wurtzite SrO (stress-free) was studied in LDA (remark: not checked against measurements; the wurtzite cell's phonons weren't tested), where its energy relative to the rock-salt phase equals 186.8 meV per formula unit.